Computed values

| Crystal | Symmetry | Theory | Remark | LaInTe2–AlInTe2 mixing energy (R3m endmembers as reference) [meV atom⁻¹] |
|---|---|---|---|---|
| La2AlIn3Te6 | Cm | LDA | doubtful: the cell and its end members may not have kept one structure | 50.39 |
| LaAl2In3Te6 | Cm | LDA | - | 42.18 |